Simulation summary

| crystal | symmetry | case | functional | remark | formation energy [eV] |
|---|---|---|---|---|---|
| In₃Al₄As₇ | Cm | neutral H interstitial, 42-atom simulation cell, with respect to the elemental phases | DFT-HSE06 | doubtful: it includes the strain energy of another functional's geometry | 1.93 |
| Ca4Mg3 | R-3 | neutral Ca interstitial, 28-atom cell, Ca-rich | SCAN+rVV10 | doubtful: it includes the strain energy of another functional's geometry | 1.20 |
| TiGaF₆ | R3̄ | neutral Cu interstitial, 32-atom simulation cell, with respect to the elemental phases | DFT-r2SCAN | doubtful: the reference from which the result counts may be unsound | 3.14 |
| TaSn₂ | I4/mcm | neutral Ta vacancy, Sn-rich case, periodic cell with 24 atoms | r²SCAN+rVV10 | - | 1.42 |
| In₃Ga₅P₅As₃ | Pmm2 | neutral In vacancy (next to 2 As and 2 P), 32-atom simulation cell, with respect to the elemental phases | r²SCAN+D3(BJ) | - | 2.70 |
| YPdAl₅ | P4/mmm | neutral H interstitial, 28-atom simulation cell, with respect to the elemental phases | DFT-PBEsol | - | 0.05 |
| MnFeNi₂ | P4/mmm | neutral H interstitial, 32-atom simulation cell, with respect to the elemental phases | DFT-r2SCAN | - | 0.13 |
| Ti₄SiC₂As | P6̄m2 | neutral Ti vacancy (site 1 of 2), 32-atom simulation cell, with respect to the elemental phases | DFT-r2SCAN | - | 4.68 |
| MgSn₂ | R32 | neutral Sn vacancy (next to 6 Mg and 6 Sn), Sn-rich case, periodic cell with 24 atoms | DFT (LDA) | doubtful: it includes the strain energy of another functional's geometry | 0.42 |
| ordered In₀.₂Al₀.₈N | Imm2 | neutral In vacancy, 50-atom simulation cell, with respect to the elemental phases | DFT-HSE06 | - | 5.87 |
| Hf₂In₄Ga | P4/mbm | neutral Ga self-interstitial, 28-atom simulation cell, with respect to the elemental phases | r²SCAN-L | - | 0.76 |
| weberite strontium pyroantimonate | - | neutral Sb vacancy (site 1 of 2), 44-atom simulation cell, with respect to the elemental phases | r²SCAN+D4 | - | 14.65 |
| Ti₃Ta₂Ru₄Co | P4mm | neutral Ti vacancy (next to 4 Co, 4 Ru, 1 Ta and 5 Ti), 40-atom simulation cell, with respect to the elemental phases | DFT-r2SCAN | - | 2.41 |
| Rh₂PtNiAl₄ | R3̄m | neutral Rh vacancy, 32-atom simulation cell, with respect to the elemental phases | DFT-r2SCAN | - | 1.41 |
| Mn₃Pd₁₂Sb | P4/mmm | neutral Mn-on-Pd antisite defect (site 5 of 5), 32-atom simulation cell, with respect to the elemental phases | MACE-MPA-0 (machine-learned potential) | - | 0.19 |
| TiTaAl₂ | P4/mmm | neutral Al vacancy, 32-atom simulation cell, with respect to the elemental phases | DFT-r2SCAN | - | 3.14 |
| Ru3PtNi3Ge4 | P3m1 | neutral O interstitial, 33-atom cell, from the pure elements | SOGGA | doubtful: it includes the strain energy of another functional's geometry | -1.91 |
| Mn₂CrGeS₆ | R3 | neutral Mn vacancy (site 1 of 2), 30-atom simulation cell, with respect to the elemental phases | DFT-PBEsol | - | 1.38 |
| Hf₅Se₄ | I4/m | neutral Hf vacancy (13-fold site), Hf-rich case, periodic cell with 27 atoms | DFT (LDA) | doubtful: it includes the strain energy of another functional's geometry | 1.79 |
| Mg4AuSn | R-3m | neutral O interstitial, 24-atom cell, from the pure elements | SevenNet-l3i5 (machine-learned potential) | - | -3.01 |
| Sn₂GeSi₁₁ | Cm | neutral Si vacancy (site 3 of 11), 42-atom simulation cell, with respect to the elemental phases | DFT-r2SCAN | doubtful: it includes the strain energy of another functional's geometry | 1.95 |
| Hf2Zr2S5Se3 | P3m1 | neutral S vacancy (site 2 of 5), 36-atom cell, from the pure elements | r²SCAN+D3(BJ)-ATM | - | 4.40 |
| CaTaGe | P4/nmm | neutral Ta vacancy, 24-atom simulation cell, with respect to the elemental phases | optB88-vdW | doubtful: it includes the strain energy of another functional's geometry | 2.41 |
| MnPd₂Au | P4/mmm | neutral H interstitial, 32-atom simulation cell, with respect to the elemental phases | r²SCAN+rVV10 | doubtful: it includes the strain energy of another functional's geometry | 0.13 |
| NiN₂S₂ | C2/m | neutral Ni vacancy, 35-atom simulation cell, with respect to the elemental phases | DFT-r2SCAN | doubtful: it includes the strain energy of another functional's geometry | 3.00 |
| Ba₃Sc₂WO₉ | P3̄m1 | neutral Ba vacancy (site 1 of 2), 30-atom simulation cell, with respect to the elemental phases | WC | doubtful: it includes the strain energy of another functional's geometry | 9.35 |
| YSc7 | Fm-3m | neutral Sc vacancy (next to 10 Sc and 2 Y), 32-atom cell, Y-rich | DFT-r2SCAN | - | 2.02 |
| MgYIr4 | F-43m | neutral Ir-on-Mg antisite, 24-atom cell, from the pure elements | SevenNet-0 (machine-learned potential) | - | 2.12 |
| Mg₃Y₃IrPt₂ | P31m | neutral N interstitial, 27-atom simulation cell, with respect to the elemental phases | DFT (LDA) | doubtful: it includes the strain energy of another functional's geometry | -2.20 |
| La₃Pd₄ | P2₁/m | neutral Pd vacancy (next to 6 La and 3 Pd), La-rich case, periodic cell with 28 atoms | SevenNet-l3i5 (machine-learned potential) | - | -0.04 |
| AgAl7 | R-3m | neutral Al interstitial, 32-atom cell, Ag-rich | DFT (LDA) | doubtful: it includes the strain energy of another functional's geometry | 2.70 |
| MgTa₂Pd₉ | P4/mmm | neutral N interstitial, 24-atom simulation cell, with respect to the elemental phases | DFT-PBEsol | - | 0.96 |